First-principles data

Pd3PtGeSi3 (space group Pm) by PBE -> alloy formation enthalpy from the Pm parent compounds Pt4GeSi3 and Pd4GeSi3 -7.730 meV/atom